Computed values

tetragonal Fe₃OsN₄ (I-42m) / r2SCAN / net magnetic moment 1.2 μB/atom
trigonal NaLi₅F₆ (P-3m1) / r2SCAN / density 2.76 g/cm³ / energy above competing phases 24 meV/atom / cohesive energy 4.30 eV/atom
monoclinic Co₂(PO₄)(OH) (Cc) / r2SCAN+U / net magnetic moment 0.0 μB/atom
tetragonal CsAg₂TaS₄ (I-42m) / r2SCAN / electronic permittivity by r2SCAN 6.21